DFT (r2SCAN) run on 2H-MoS2, (F_S + C_S) complex, 2H polytype, at the measured lattice, charge -1, Cs symmetry, atom: the defect's F, with 3 Mo and 1 C as neighbours finished: single-atom (Einstein) wavenumber (stiffest axis, with all other atoms held) = 372 cm-1, single-atom (Einstein) wavenumber (middle axis, with all other atoms held) = 203 cm-1, single-atom (Einstein) wavenumber (softest axis, with all other atoms held) = 196 cm-1
DFT (r2SCAN) run on beta-Ga2O3 (C2/m, no. 12), (V_Ga + Si_Ga) complex, charge -2, at a 4-fold site of Ga, Ci but nearly C2h symmetry, atom: the defect's Si, with 6 O as neighbours finished: single-atom (Einstein) wavenumber (stiffest axis, with all other atoms held) = 617 cm-1, single-atom (Einstein) wavenumber (middle axis, with all other atoms held) = 454 cm-1, single-atom (Einstein) wavenumber (softest axis, with all other atoms held) = 397 cm-1
DFT (r2SCAN) run on 4H-SiC, Si-site vanadium complexed with C-site S, 4H polytype, charge 0, Cs but nearly C3v symmetry, atom: the defect's S, with 3 Si and 1 V as neighbours finished: single-atom (Einstein) wavenumber (stiffest axis, with all other atoms held) = 408 cm-1, single-atom (Einstein) wavenumber (middle axis, with all other atoms held) = 405 cm-1, single-atom (Einstein) wavenumber (softest axis, with all other atoms held) = 393 cm-1
DFT (r2SCAN) run on zincblende GaAs (F-43m, no. 216), (Si_As + O_As) complex, charge 0, Cs symmetry, atom: the defect's Si, with 4 Ga as neighbours finished: single-atom (Einstein) wavenumber (stiffest axis, with all other atoms held) = 375 cm-1, single-atom (Einstein) wavenumber (middle axis, with all other atoms held) = 364 cm-1, single-atom (Einstein) wavenumber (softest axis, with all other atoms held) = 310 cm-1
DFT (r2SCAN) run on diamond cubic Si, (Li_i + Al_Si) complex, charge 0, C3v symmetry, atom: the defect's Li, with 1 Al and 9 Si as neighbours finished: single-atom (Einstein) wavenumber (stiffest axis, with all other atoms held) = 410 cm-1, single-atom (Einstein) wavenumber (middle axis, with all other atoms held) = 380 cm-1, single-atom (Einstein) wavenumber (softest axis, with all other atoms held) = 377 cm-1
PBEsol at r2SCAN's lattice run on zincblende BN, (C_N + Be_B) complex, charge -1, C3v symmetry, atom: the defect's C, with 3 B and 1 Be as neighbours finished: single-atom (Einstein) wavenumber (stiffest axis, with all other atoms held) = 974 cm-1
DFT (r2SCAN) run on monoclinic HfO2, (S_O + Al_Hf) complex, charge +3, at a 3-fold site of O, C1 symmetry, atom: the defect's S, with 2 O, 1 Al and 2 Hf as neighbours finished: single-atom (Einstein) wavenumber (stiffest axis, with all other atoms held) = 580 cm-1, single-atom (Einstein) wavenumber (middle axis, with all other atoms held) = 512 cm-1, single-atom (Einstein) wavenumber (softest axis, with all other atoms held) = 401 cm-1
DFT (r2SCAN) run on cubic C (Fd-3m, no. 227), (C_i + Ge_C) complex, charge +1, C1 but nearly Cs symmetry, atom: the defect's C, with 3 C as neighbours finished: single-atom (Einstein) wavenumber (stiffest axis, with all other atoms held) = 1456 cm-1, single-atom (Einstein) wavenumber (middle axis, with all other atoms held) = 1273 cm-1, single-atom (Einstein) wavenumber (softest axis, with all other atoms held) = 743 cm-1
DFT (r2SCAN) run on Si2N2O (Cmc21), N on O's site, charge 0, Cs symmetry, atom: the defect's N, with 2 Si as neighbours finished: single-atom (Einstein) wavenumber (stiffest axis, with all other atoms held) = 1011 cm-1, single-atom (Einstein) wavenumber (middle axis, with all other atoms held) = 414 cm-1, single-atom (Einstein) wavenumber (softest axis, with all other atoms held) = 350 cm-1